formula  symmetry  system  method  remark  result
tetragonal TiW4(110) surface  I4/m, tetragonal  thickness t = 10.0 Å  HSE06  -  WF 4.04 eV
orthorhombic Hf2Zr2Al3  Cmmm, orthorhombic  V_Zr^{×}, 28-atom cell, chemical potentials of the pure elements  HSE06  doubtful: it includes the strain energy of another functional's geometry  E_form 4.31 eV
tetragonal LaCoBC  P4/nmm, tetragonal  C_i^{×}, 32-atom host supercell  r2SCAN  -  maximum host-atom displacement Δr_max 0.371 Å
tetragonal V2Pd(100) surface  P4/nmm, tetragonal  thickness t = 7.4 Å  PET-OMat-S (machine-learned potential)  -  surface energy σ 2.26 J/m²